Task: estimate the r²SCAN result for HfCaO3 [Cmcm].
Answer: distance to the next valence band 0.00 eV

Task: estimate the r2SCAN+rVV10 result for Cs2CaPuBr6 [Fm-3m].
Answer: effective density of valence states at 300 K 2.5e+21 per cm³ and distance to the next valence band of its spin 0.00 eV